## Mo substituting for Si at the coincidence interface of tetragonal MoSi2(110) with Si-terminated 3C-SiC(111), Γ = 1/0.71 nm⁻² (antisite atoms), 4:9 surface-cell registry, azimuthal rotation 0.1°, SiC strained -2% and -2.3%
RPBE results
remark: not checked against measurements; an idealized interface, with no sites tried inside the SiC
min E_seg vs. substitutional solute in bulk MoSi2 (E_seg < 0: segregation favored): -3.31 eV

## Sb-for-Si substitution at the CSL interface of tetragonal MoSi2(110) and TiN(111) (Ti-terminated), 1 solute per 0.71 nm², 4:9 surface unit cell match, twist angle 0.1°, TiN strain 0.9% and 0.6%
RPBE results
remark: not checked against measurements; an idealized interface, with no sites tried inside the TiN
min E_seg vs. substitutional solute in bulk MoSi2 (E_seg < 0: segregation favored): -0.54 eV

## S substituted for Mo at the (211) twin boundary of C11b-type MoSi2, solute on the roomiest Mo site, 0.85 nm² of boundary per solute atom
DFT (r2SCAN) results
remark: not checked against measurements
solute binding energy relative to a substitutional site in bulk MoSi2, negative if bound: -1.74 eV

## Cl substituting for Si at the coincidence interface of tetragonal MoSi2(110) with Ti(0001), substituting for Si 0.3 Å from the interface plane, one solute atom per 0.71 nm², matched at 4:9 surface cells, rotated by 0.1°, Ti strained by 2.8% and 2.5%
DFT (r2SCAN) results
remark: not checked against measurements; an idealized interface, with no sites tried inside the Ti; a lower structure may exist; a lower, rearranged form isn't counted
solute binding energy relative to a substitutional site in bulk MoSi2, negative if bound: -1.65 eV

## Si substituting for Mo at the metastable form of the coincidence interface of tetragonal MoSi2(110) with O-terminated α-quartz SiO2(0001), Mo-site antisite 1.7 Å from the interface, one per 1.59 nm², 9:7 cell match, 19° rotation, SiO2 strain 4.4% and 4%
DFT (r2SCAN) results
remark: not checked against measurements; an idealized interface, with no sites tried inside the SiO2; the partner has distorted; the clean interface may be only metastable; the host has moments that may be an artifact
solute binding energy relative to a substitutional site in bulk MoSi2, negative if bound: -7.12 eV

## S on the Si site at the coincidence interface between tetragonal MoSi2(110) and N-terminated TaN(0001) in the WC structure, substitutional on Si (1.1 Å from the interface plane, one solute per 0.71 nm²), 4:9 commensurate cells, misorientation 0.1°, TaN strains 2.8% and 2.5%
DFT (r2SCAN) results
remark: not checked against measurements; an idealized interface, with no sites tried inside the TaN; the solute relaxes over 1 Å off that site
solute binding energy relative to a substitutional site in bulk MoSi2, negative if bound: -1.03 eV

## Cl substituting for Mo at the coincidence interface of tetragonal MoSi2(110) with N-terminated wurtzite AlN(000-1), 1 solute per 0.71 nm², 4:9 surface unit cell match, twist angle 0.1°, AlN strain -2.8% and -3.1%
DFT (PBEsol) results
remark: not checked against measurements; an idealized interface, with no sites tried inside the AlN
min E_seg vs. substitutional solute in bulk MoSi2 (E_seg < 0: segregation favored): -3.90 eV

## S substituting for Mo at the coincidence interface of tetragonal MoSi2(110) with bcc Ta(110), one impurity atom per 1.06 nm², near-coincidence match of 3:7 surface cells, in-plane rotation 24.7°, misfit accommodated by straining the tantalum 1.4% and -3.1%
DFT (PBEsol) results
remark: not checked against measurements; an idealized interface, with no sites tried inside the Ta; the solute relaxes over 1 Å off that site
min E_seg vs. substitutional solute in bulk MoSi2 (E_seg < 0: segregation favored): -2.80 eV